Simulation summary

r²SCAN gives MgSb2As2Te6I2 [C2221] (no spin) a density ρ of 5.29 g/cm³ and an E_coh of 2.49 eV atom⁻¹.
r²SCAN gives TaAlPb2O6 [Fm-3m] a density ρ of 9.88 g/cm³, a decomposition energy ΔE_d (compound minus competing phases) of 45 meV/atom and an E_coh of 5.85 eV atom⁻¹.
r²SCAN predicts that V3MoN4 [Fmm2] has a density ρ of 7.11 g/cm³, a decomposition energy ΔE_d (compound minus competing phases) of 9 meV/atom, an E_coh of 6.00 eV atom⁻¹ and a density of states at the Fermi energy of 0.29 per eV per atom.
r²SCAN gives RuBe2Si [F-43m] a density ρ of 5.71 g/cm³, an E_coh of 4.75 eV atom⁻¹ and a density of states at the Fermi energy of 0.519 per eV per atom.
PBEsol gives V4N5 [P63/mmc] a density ρ of 6.07 g/cm³, a decomposition energy ΔE_d (compound minus competing phases) of 79 meV/atom and a density of states at the Fermi energy of 0.62 per eV per atom.
r²SCAN gives YBi15O24 [Pm] a density ρ of 8.78 g/cm³, a decomposition energy ΔE_d (compound minus competing phases) of 34 meV/atom and an E_coh of 4.08 eV atom⁻¹.
r²SCAN gives Ta2AcO6 [P4/mmm] a density ρ of 8.88 g/cm³, a decomposition energy ΔE_d (compound minus competing phases) of 42 meV/atom, an E_coh of 7.31 eV atom⁻¹ and a density of states at the Fermi energy of 0.34 per eV per atom.
PBEsol predicts that Ti3BeC3 [P63/mmc] has a density ρ of 4.28 g/cm³, a decomposition energy ΔE_d (compound minus competing phases) of 192 meV/atom and a density of states at the Fermi energy of 0.37 per eV per atom.